Calculations on Nb2LiNaO6 in R3, #146 with DFT (PBE) yield a calculated direct gap Eg,dir of 3.166 eV.

With GW (G0W0 from PBE), we obtain for Sn2K2PSb in P3m1, #156 a calculated direct gap Eg,dir of 0.424 eV.

With revTPSS, we obtain for Ge3Si7 in Imm2 (+1.5% biaxial strain in the (001) plane) a calculated direct gap Eg,dir of 0.692 eV.

Calculations on orthorhombic perovskite BTO with PBE0 yield a calculated direct gap Eg,dir of 4.726 eV. Experiment gives BaTiO3 (tetragonal, P4mm) a smallest direct gap of 3.05 eV (single crystal, 298 K, from k^2 extrapolation, optical absorption edge).

With GW (G0W0 from PBE), we obtain for SiGe in R-3m a calculated direct gap Eg,dir of 1.100 eV.

With HSE06@PBE, we obtain for Ge3SSeTe in P3m1, #156 a calculated direct gap Eg,dir of 0.397 eV.

With HSE06@PBE, we obtain for rorisite (CaFCl) a calculated direct gap Eg,dir of 7.329 eV.

With DFT (PBE), we obtain for MgB2TiO6 in R-3, #148 a calculated direct gap Eg,dir of 2.851 eV.